First-principles data

| Crystal | Space group | Functional | Remark | Result |
|---|---|---|---|---|
| VW2Ge3Si3 | Cm | PBE | - | electronic density of states near the Fermi level (within about 0.2 eV) 0.329 states/eV per atom |
| Sn3CdO4 | P4/mmm, no. 123 | MACE-MPA-0 (machine-learned potential) | without LO-TO splitting | maximum zone-center phonon frequency (no LO-TO splitting) 331 cm^-1 |
| ScInN2 | P-3m1 | PBEsol | - | calculated electronic band gap 0.63 eV |
| Nb2Hf3N5 | R-3m, no. 166 | PET-OMat-S (machine-learned potential) | without LO-TO splitting | maximum zone-center phonon frequency (no LO-TO splitting) 530 cm^-1 |